compound, method, remark, result
a single H adatom on Cu(110), RPBE, the same calculation in r2SCAN+rVV10 missed its lab check on barriers, hopping diffusion barrier in the easiest direction 0.158 eV
single F adatom on the Ru(0001) surface, r2SCAN+rVV10, this method missed its lab check on barriers; the program warned about an electronic state, hopping diffusion barrier in the easiest direction 0.093 eV
single W adatom on the W_0.75Ge_0.25 surface alloy on W(110) (alloyed in the top layer only), r2SCAN+rVV10, not checked against measurements; the added element's arrangement is assumed, hopping diffusion barrier in the easiest direction 1.085 eV; barrier for exchange with a surface atom 0.220 eV
single Ru adatom on a 1-ML pseudomorphic W overlayer on Mo(110), RPBE, not checked against measurements; the added element's arrangement is assumed, hopping diffusion barrier in the easiest direction 0.799 eV
single W adatom on the Ta(110) surface, RPBE, the same calculation in r2SCAN+rVV10 missed its lab check on barriers, hopping diffusion barrier in the easiest direction 0.766 eV